Calculated properties

one H2 molecule on free-standing graphene with a divacancy whose 4 rim atoms each carry one H, at the TS for diffusion through the layer / r2SCAN+rVV10 / molecular H-H bond length: 0.739 Å / pore widening as mean in-plane displacement of the nearest C atoms away from the guest: 0.06 Å / pore widening as mean in-plane displacement of the nearest H atoms away from the guest: 0.19 Å / maximum displacement magnitude u_max among sheet atoms: 0.53 Å / substrate deformation energy: 1.04 eV / total spin moment M_s: 0.00 μ_B